DFT results

At the PET-OMat-S (machine-learned potential) level, hexagonal SrPt2Zn3 (P6/mmm) shows a compression modulus of 85 GPa.

According to r²SCAN, trigonal SnHgS2 (P-3m1) has a compression modulus of 23 GPa.